DFT results

- Bi₂PoTeSe (R-3m): r²SCAN with spin-orbit coupling signed inversion gap at the r2SCAN level (positive if normal, negative if inverted) -1.19 eV
- MgSn2Sb2 (R-3m): r²SCAN with spin-orbit coupling signed inversion gap at the r2SCAN level (positive if normal, negative if inverted) -0.37 eV